First-principles data

ZrMnFe in Amm2 / r2SCAN meta-GGA / formation energy: -0.14 eV/atom
LiN$_{5}$Ti$_{4}$ in I4/m / r2SCAN meta-GGA / formation energy: -1.79 eV/atom
α-CN$_{2}$Sr / r2SCAN meta-GGA / formation energy: -0.98 eV/atom; vs experiment: CN2Sr (phase not stated): formation enthalpy -72.5 kcal/mol, or -0.786 eV/atom (298 K)
ordered In$_{0.5}$Al$_{0.5}$O in R$\bar{3}$m, spin-unpolarized / r2SCAN meta-GGA / formation energy: -1.60 eV/atom
As$_{23}$Cd$_{12}$Mn in P1 / r2SCAN+rVV10 / formation energy: -0.08 eV/atom
CaO$_{6}$SnTi$_{2}$ in Pmn2$_{1}$ / DFT (PBEsol) / formation energy: -2.76 eV/atom
NiPd$_{2}$Te$_{2}$ in Ibam / r2SCAN+rVV10 / formation energy: -0.31 eV/atom
CaGa$_{2}$Pt$_{3}$ in P6/mmm / r2SCAN meta-GGA / formation energy: -0.94 eV/atom
SbTe$_{5}$ in P2/m / r2SCAN+rVV10 / formation energy: 0.01 eV/atom
La$_{36}$O$_{72}$TaW$_{5}$ in P$\bar{1}$ / r2SCAN meta-GGA / formation energy: -3.51 eV/atom
H$_{2}$O$_{5}$V$_{2}$ in C2/m / r2SCAN+U+rVV10 / formation energy: -1.97 eV/atom
Mg3TeO6 in R-3 / HSE06 hybrid DFT / formation energy: -2.18 eV/atom